| formula | space group | system | functional | remark | result |
|---|---|---|---|---|---|
| amorphous phase of InGaZnO4 (270 K/ps quench) | - | O atom (neighbours Ga at 1.86 Å (which has 4 O), Zn at 1.95 Å (4 O), Zn at 2.06 Å (4 O), Ga at 2.20 Å (4 O); 2.41 Å from the defect) at interstitial H (charge -1; as H on metal; nearest metals Ga at 1.6 Å, Zn at 2.3 Å, Zn at 2.5 Å, In at 3.1 Å and Ga at 3.1 Å) | HSE06 on r2SCAN geometries | such values missed their lab check; a learned potential made the glass; usually not the lowest form at this charge | oxygen-17 quadrupolar coupling C_Q -3.87 MHz; electric-field-gradient (EFG) asymmetry η 0.52 |
| YRhGa | Pnma | crystal structure from r2SCAN, cell edges b, a, c in order of increasing length | HSE06 + Boltzmann transport with a constant mean free path | the same calculation in r2SCAN missed its lab check; so anisotropic that a polycrystal's value can lie far from the mean | ordinary Hall coefficient R0 at 295 K in a weak field parallel to a (negative for electron-like carriers) 5.56 ×10⁻¹⁰ m³/C; low-field ordinary Hall constant at 295 K for a field applied along the b direction (positive if hole-like) -11.6 ×10⁻¹⁰ m³/C; low-field ordinary Hall coefficient RH at 295 K for B ∥ c 3.31 ×10⁻¹⁰ m³/C; orientationally averaged weak-field ordinary Hall coefficient at 295 K -0.897 ×10⁻¹⁰ m³/C |
| Mo(110)-(2×1)-O (θ = 1/2, 3-fold hollow sites) | - | Cl atom (bonded to Ta, and to 2 Mo of the surface; one of 2 alike) of intact adsorbed TaCl5, surface concentration Γ = 0.89 nm⁻² | r2SCAN+rVV10 | at best metastable, as a reacted form is lower | r(Cl-Ta) 2.56 Å; d_min(Cl_ads–Mo_surf) 2.70 Å; longest Cl–Mo(surf) bond length 2.75 Å; height h above the top non-H atom of the adsorbate-free slab 1.3 Å |
| the aqueous cleavage of the Si-O bond of Si(OH)3-OAl(OH)2(H2O) (a cluster model of a silicate of Al) by HF | - | 3 further explicit waters, etchant at 1 mol/L, associative path | r2SCAN-D4/SMD//B3LYP-D4 | this method missed its lab check; in ωB97M-V/SMD it lies below a neighboring minimum, so is no barrier from that side; includes the metal's uptake of water; the metal may hold too few waters; forms with a further bridge, which can be much lower, were left out | free energy at 25 °C of the second activated complex (2 hydrogen transfers) relative to the sum of the individual reactant free energies 10.2 kJ mol⁻¹ |
| am-Al2O3 with a surface OH concentration of 7.2 per nm² | - | C atom (bonded to O and Ru; one of 2 alike) of intact adsorbed RuCpEt(CO)2, surface concentration Γ = 0.90 nm⁻² | HSE06 ΔSCF on r2SCAN+rVV10 geometries | its lab check passed, but had no case like this; one small patch, and a learned potential made the glass; the surface is metastable, as it has a lower form | BE(C 1s) relative to E_vac of the surface prior to adsorption (single-line experimental calibration) 293.08 eV |
| BuPO3H2 adsorbed on amorphous SiO2 with 4.1 F per nm² | - | non-dissociative adsorption, θ = 0.69 nm⁻² | r2SCAN+rVV10 | one small patch, and a learned potential made the glass; the surface is metastable, as it has a lower form | surface deformation energy 2.61 eV; adsorbate contribution to the deformation energy 0.58 eV; interaction energy of the deformed adsorbate and surface -4.59 eV; change in nonlocal dispersion energy on adsorption -0.59 eV |
| amorphous gallium zinc oxide with an atomic Ga:Zn ratio of 1:1 | - | O atom (bonded to 1 Ga and 2 Zn; 3.55 Å from the defect) at interstitial H (charge -1; as a hydroxyl; nearest metals Ga at 2.3 Å, Zn at 2.5 Å, Zn at 2.8 Å, Zn at 2.9 Å and Zn at 3.0 Å) | r²SCAN | such values missed their lab check; a learned potential made the glass; metals trap two of the electrons, and in HSE06 such forms are almost never as stable as charge +1; includes a lasting rearrangement of the glass | oxygen-17 quadrupolar coupling C_Q 4.17 MHz; electric-field-gradient (EFG) asymmetry η 0.82 |
| gas-phase dissociation Ga(NHMe)3⁻ → Ga(NHMe)2 + NHMe⁻ | - | - | ωB97M-V//ωB97X-D3(BJ) | not checked against measurements; the ion is at best metastable | dissociation energy at 0 K 2.86 eV |